Calculated properties

Ba8Ni3Ta4O24 (space group R-3m), (0001) surface, slab: large / learned potential, on a structure that it relaxed and DFT didn't / ML-potential ΔE_ads(OH) on the ML-relaxed, not DFT-relaxed, structure: 2.19 eV / ML-potential ΔE_ads(H2O) on the ML-relaxed, not DFT-relaxed, structure: -0.94 eV / ΔE_ads(OH) − ΔE_ads(H2O) predicted by a machine-learning force field (MLFF) on a structure relaxed by the MLFF rather than DFT: 3.12 eV
Bi3SnTa3WO16 (space group P-1), (100) surface, slab: large / learned potential, on a structure that it relaxed and DFT didn't / ML-potential ΔE_ads(OH) on the ML-relaxed, not DFT-relaxed, structure: 1.57 eV
Os4Sb12Tl (space group Im-3), (100)-oriented surface, slab: large / learned potential, on a structure that it relaxed and DFT didn't / ML-potential ΔE_ads(OH) on the ML-relaxed, not DFT-relaxed, structure: -0.11 eV / ML-potential ΔE_ads(OOH) on the ML-relaxed, not DFT-relaxed, structure: 3.50 eV / ΔE_ads(OH) − ΔE_ads(OOH) predicted by a machine-learning force field (MLFF) on a structure relaxed by the MLFF rather than DFT: -3.60 eV
RbNb3Mo2O14 (space group R-3m), (0001) surface, slab: large / learned potential, on a structure that it relaxed and DFT didn't / ML-potential ΔE_ads(OH) on the ML-relaxed, not DFT-relaxed, structure: 2.48 eV